First-principles data

According to r2SCAN, ScTi15N16S8 in P3m1 has a net magnetic moment μ of 0.00 μB per atom.
According to r2SCAN, Mn4Ge in I4/m has a net magnetic moment μ of 0.00 μB per atom.
At the r²SCAN+rVV10 level, YC3N5 in Pbca shows a net magnetic moment μ of 0.00 μB per atom.
According to r²SCAN+rVV10, Hg2ZnO3 in Pc has a net magnetic moment μ of 0.00 μB per atom.
At the r²SCAN+U level, Ba2NiPdO5 in P2/m (remark: the magnetic order is undecided) shows a net magnetic moment μ of 0.04 μB per atom.
According to r2SCAN, Cs3Sb3O8 in P-3m1 has a net magnetic moment μ of 0.00 μB per atom.
At the r2SCAN level, Sr3YFe4Sn12 in Pm-3n shows a net magnetic moment μ of 0.00 μB per atom.
According to r²SCAN+rVV10, WAsO4 in Pna2_1 (remark: the magnetic order is undecided) has a net magnetic moment μ of 0.15 μB per atom.
At the r2SCAN level, ZrTa2O7 in P2_1/c shows a net magnetic moment μ of 0.00 μB per atom.
According to r2SCAN, Cu2RhO2F in C2/m (remark: the magnetic order is undecided) has a net magnetic moment μ of 0.02 μB per atom.
According to r2SCAN, NdHfAl2 in R3m (remark: 4f moments left out) has a net magnetic moment μ of 0.00 μB per atom.
At the HSE06+D3 level, CBi2 in P2/m shows a net magnetic moment μ of 0.00 μB per atom.